First-principles data

Formula; Symmetry; Case; Method; Remark; Result
amorphous Ga-Zn oxide (Ga:Zn = 1:5); -; "O vacancy holding one H (charge 0; as H on metal; the missing O was bonded to 5 Zn; nearest metals Zn at 2.0 Å, Zn at 2.2 Å, Zn at 2.2 Å, Zn at 2.4 Å and Zn at 2.4 Å)"; HSE06; "not checked against measurements; a learned potential made the glass; it may ionize in a larger cell"; energy relative to the mean of the two neighbouring charge states (positive if this form is never stable) 0.10 eV
amorphous InGaZnO₄ cooled from the melt at 3 K/ps; -; "Zn atom (bonded to 4 O; 3.78 Å from the defect) at an O vacancy holding one H (charge -1; as H on metal; the missing O was bonded to 2 In and 1 Ga; nearest metals Ga at 1.5 Å, In at 1.8 Å, In at 2.3 Å, Zn at 3.1 Å and Zn at 3.2 Å)"; r²SCAN; "not checked against measurements; a learned potential made the glass; it may ionize in a larger cell; metals trap two of the electrons, and in HSE06 such forms are almost never as stable as charge +1; without the cell's charged background, about 0.2 eV higher per unit of positive charge; with the core hole its sign may differ"; "initial-state Zn 1s binding-energy shift (relative to its element's mean in the defect-free film) -0.29 eV; initial-state Zn 1s binding-energy shift (relative to the same atom without the defect) 0.02 eV"
gaseous Mo(OH)4; -; -; ωB97M-V//PBE0-D3(BJ); -; ground-state spin multiplicity 3
NH on O-precovered Ru(0001) (quarter monolayer, hcp hollows, 2×2 periodicity); -; coverage 0.99 per nm², intact; rev-vdW-DF2; -; shortest bond from adsorbate N to surface Ru 2.00 Å
amorphous SiO2 with 4.1 OH per nm²; -; reaction O-H* + Ru(EtCp)(NC4H4) → O-Ru(EtCp)* + pyrrole (Ru(EtCp)(NC4H4) = (ethylcyclopentadienyl)(pyrrolyl)ruthenium), 1.45 nm² cell, gas at 10 Pa; transition-state theory on optB88-vdW//r2SCAN+rVV10; "r2SCAN+rVV10 missed its lab check on sticking probabilities; a lower path may exist; one patch of a glass that a learned potential made; the slab has a lower form"; "Arrhenius activation energy of the reaction from the adsorbed state (250 °C) 0.96 eV; log10 of the rate constant of the reaction from the adsorbed state in s⁻¹ (250 °C) 3.3; log10 of the reverse rate constant in s⁻¹ (250 °C) 9.3; log10 of the reaction probability per collision (250 °C) -2.4"
one yttrium atom on an unsupported 1H-NbS₂ monolayer with a pair of sulfur vacancies stacked directly above one another in the two faces; -; -; r2SCAN+rVV10 on rev-vdW-DF2 geometries; "this method missed its lab check; noisy, as this method makes the sheet falsely magnetic"; "energy relative to the free atom (at the transition state for passing through) -4.63 eV; energy relative to an adatom on the pristine sheet (at the transition state for passing through) 2.39 eV"
bare, unpassivated (001) surface of the C54 polymorph of TiSi₂; -; "surface Si atom (bonded to 2 Si and 3 Ti, and to O and C of the adsorbate; level with the adsorbate-free surface's top heavy atom) beside intact adsorbed CoCp(CO)2, coverage 0.64 per nm²"; r2SCAN on r2SCAN+rVV10 geometries; "the thin slab distorts; the surface is metastable, as it has a lower form; at best metastable, as a reacted form is lower; a bond of the surface opens"; "Bader charge of Si (ground state) 0.43 e; Bader charge of Si (with the core hole, counting its charge) -0.14 e"
hexagonal cobalt; No. 194; (0001) cleavage with P replacing Co atoms at the fracture plane, 4.78 P per nm² or 1 per 4 primitive cells of the plane, neutral cell, cut between atomic planes 1.98 Å apart; r2SCAN+rVV10 on rescaled PBEsol geometries; not checked against measurements; relaxed work of separation (both faces together) 4.24 J/m²
cubic diamond (carbon); -; substitutional Ag, neutral, 3 unpaired electrons, 1e20 defects/cm³; r2SCAN + T-matrix and Boltzmann transport; "this method missed its lab check; leaves out scattering by the defect's spin or reorientation"; "lattice thermal conductivity at 300 K (with only the defect's mass change) 537 W/(m K); lattice thermal conductivity at 300 K (with only the defect's force-constant change) 795 W/(m K)"
aqueous conversion of [Ti(C2H3O2)(OH)3(H2O)] (distorted octahedral, singlet, ligand bound by 2 carboxyl O) to [Ti(C2H3O2)(OH)3(H2O)2] (octahedral, singlet, ligand bound by 1 carboxyl O); -; "balanced by liquid water; ligand, in any protonation state: acetate"; PBE0-D3(BJ)/SMD//B3LYP-D4 with no outer waters; not checked against measurements; standard Gibbs energy change at 25 °C 13.6 kJ/mol
tetragonal tungsten disilicide; No. 139; Pt at the W position; RPBE + defect scattering theory; "not checked against measurements; only the initial slope, as a whole at.% may add far less"; residual resistivity in the dilute limit (averaged over directions) 97.4 μΩ cm per at.%
dissociative ionization of gas-phase POBr by electron impact to give PBr⁺ + O + 2e⁻; -; -; PBE0-D3(BJ)//ωB97X-D3(BJ); not checked against measurements; thermochemical threshold energy at 0 K 15.25 eV
reaction Ta(CH3)3Cl2(g) + 5 AlI3(g) → Ta(s) + 3 Al(CH3)I2(g) + 2 AlClI2(g) + 5/2 I2(g); -; -; r2SCAN+rVV10//rev-vdW-DF2; this method missed its lab check, putting depositions too far uphill; "electronic reaction energy 3.83 eV; reaction free energy with each gas at 1 bar (200 °C) 2.68 eV; reaction free energy with each gas at 1 bar (300 °C) 2.45 eV; reaction free energy with each gas at 1 bar (400 °C) 2.22 eV"
w-aluminum nitride; -; interstitial C, charge +3, spin 1/2, about C3v symmetry, nucleus: Al with 4 N at 1.86 to 2.01 Å, 2.45 Å from the atom with the most spin, mean of 3 alike; r2SCAN on HSE06 geometries; "this charge is never the stable one; a lower, rearranged state exists; the isotropic part lacks core polarization"; "isotropic ²⁷Al hyperfine coupling a 22.4 MHz; axial ²⁷Al hyperfine coupling b (A∥ = a + 2b) -0.65 MHz"
amorphous 1:3:2 indium-gallium-zinc oxide; -; "O atom (bonded to 3 Ga; 3.09 Å from the defect) at interstitial H (charge +1; as a hydroxyl; nearest metals Ga at 2.3 Å, Zn at 2.4 Å, Ga at 3.3 Å, Zn at 3.3 Å and Zn at 3.4 Å)"; r²SCAN; "such values missed their lab check; a learned potential made the glass"; "quadrupole coupling C_Q of ¹⁷O 5.73 MHz; field-gradient asymmetry η 0.53"
loss of one F atom from adsorbed AlHF₂ to the Al/Co-terminated CoAl(110) surface, leaving AlHF* and F*; -; -; RPBE//rev-vdW-DF2; -; "activation barrier from the adsorbed reactant 0.74 eV; energy of the transition state relative to the gas-phase reactant -1.33 eV"